Computed values

ScZn2BiO6 (scandium zinc bismuth oxide) [#146], neutral V_O (site 2 of 2), 40-atom cell, from the pure elements | DFT-r2SCAN | defect formation energy: 2.57 eV
Si7C3 [#119], neutral V_C (site 2 of 2), 50-atom cell, C-rich | DFT (LDA) (remark: doubtful: it includes the strain energy of another functional's geometry) | defect formation energy: 3.46 eV
ScZnGaAl intermetallic [#47], neutral Al_Sc, 32-atom cell, from the pure elements | BEEF-vdW (remark: doubtful: it includes the strain energy of another functional's geometry) | defect formation energy: 2.63 eV
Nb6FeAs2 (niobium iron arsenide) [#157], neutral V_As, 27-atom cell, from the pure elements | AM05 (remark: doubtful: it includes the strain energy of another functional's geometry) | defect formation energy: 3.74 eV
Ni6AlTe2 (nickel aluminum telluride) [#8], neutral V_Al, 36-atom cell, from the pure elements | DFT (LDA) (remark: doubtful: it includes the strain energy of another functional's geometry) | defect formation energy: 4.43 eV
HInO2 [#198], neutral V_H, 64-atom cell, from the pure elements | r2SCAN+D4 | defect formation energy: 2.64 eV
Au4In2Sb (gold indium antimonide) [#11], neutral V_Au (7-fold site), 28-atom cell, from the pure elements | PET-MAD-S 1.6 (machine-learned potential) | defect formation energy: 0.72 eV
ScTiPd2 intermetallic [#123], neutral V_Sc, 32-atom cell, from the pure elements | DFT-r2SCAN | defect formation energy: 1.53 eV
CsNaMg2Sb2 (cesium sodium magnesium antimonide) [#99], neutral V_Na, 24-atom cell, from the pure elements | mBEEF (remark: doubtful: it includes the strain energy of another functional's geometry) | defect formation energy: 1.30 eV
NbIrNi4 intermetallic [#216], neutral Nb_Ir, 24-atom cell, from the pure elements | MACE-MPA-0 (machine-learned potential) | defect formation energy: 0.27 eV
Cs2LiRhCl6 (cesium lithium rhodium chloride) [#164], neutral Li_Cl, 30-atom cell, from the pure elements | DFT-HSE06 | defect formation energy: 1.26 eV
NbV4In intermetallic [#216], neutral v_Nb, 24-atom cell, from the pure elements | SCAN+rVV10 (remark: doubtful: it includes the strain energy of another functional's geometry) | defect formation energy: 3.41 eV
Cd3Zn5S4Se4 [P3m1], neutral Cd vacancy (site 2 of 3), 48-atom cell, from the pure elements | r2SCAN+D3(BJ) (remark: doubtful: it includes the strain energy of another functional's geometry) | defect formation energy: 3.29 eV
K2IrBr6 (potassium iridium bromide) [#225], neutral V_Ir, 36-atom cell, from the pure elements | DFT-PBEsol | defect formation energy: 4.39 eV
Ti2Ta2Co intermetallic [#139], neutral Ti_Ta, 25-atom cell, from the pure elements | PET-OMat-S (machine-learned potential) (remark: doubtful: it relaxed to a cell whose proportions differ from the given one's by over 8%) | defect formation energy: -0.14 eV
Sr2Zn3Ga4Ge (strontium zinc gallium germanide) [#115], neutral O_i, 30-atom cell, from the pure elements | DFT-HSE06 (remark: doubtful: it includes the strain energy of another functional's geometry) | defect formation energy: -2.46 eV
InAl4As4Sb [R3m], neutral Cu interstitial, 40-atom cell, from the pure elements | DFT (LDA) (remark: doubtful: it includes the strain energy of another functional's geometry) | defect formation energy: 1.46 eV
Y4CNS2 [#164], neutral V_N, 32-atom cell, from the pure elements | DFT-PBEsol | defect formation energy: 4.43 eV
TiWMoAl9 intermetallic [#42], neutral V_Al (next to 8 Al, 2 Mo and 2 W), 36-atom cell, from the pure elements | r2SCAN+SOC (remark: doubtful: it includes the strain energy of another functional's geometry) | defect formation energy: 1.11 eV
MoSi3C4 [#25], neutral V_Mo, 32-atom cell, from the pure elements | DFT-PBEsol | defect formation energy: 2.59 eV
WMo3Se6Te2 [#44], neutral O_i, 24-atom cell, from the pure elements | DFT-PBEsol (remark: doubtful: it includes the strain energy of another functional's geometry) | defect formation energy: 0.89 eV
MgY2ScC (magnesium yttrium scandium carbide) [#123], neutral Mg_Sc, 40-atom cell, from the pure elements | r2SCAN+SOC (remark: doubtful: it includes the strain energy of another functional's geometry) | defect formation energy: 0.90 eV
In2STe2 [#8], neutral S_Te, 35-atom cell, from the pure elements | DFT-HSE06 | defect formation energy: -0.27 eV
Ge3Sb2Se3Te3 [P1], neutral Ge vacancy (site 2 of 3), 33-atom cell, from the pure elements | DFT-PBEsol (remark: doubtful: it includes the strain energy of another functional's geometry) | defect formation energy: 1.37 eV